LAK on r2SCAN geometries run on a-InGaZnO₄ (cooling rate 270 K/ps), O atom (neighbours Ga at 1.90 Å (which has 3 O), Zn at 1.98 Å (4 O), Zn at 2.02 Å (4 O), In at 2.15 Å (5 O); 2.28 Å from the defect) at an O vacancy (charge +1; the missing O was bonded to 1 In and 2 Ga; nearest metals Ga at 1.5 Å, Ga at 1.7 Å, In at 2.4 Å, In at 3.4 Å and In at 3.7 Å) (remark: not checked against measurements; a learned potential made the glass; this form is never the stable one in HSE06) finished: A_iso(¹⁷O) = -55.9 MHz, smallest-magnitude ¹⁷O A-tensor principal component = -42.7 MHz, ¹⁷O hyperfine coupling Ayy (intermediate-magnitude principal value) = -42.9 MHz, largest-magnitude ¹⁷O A-tensor principal component = -82.0 MHz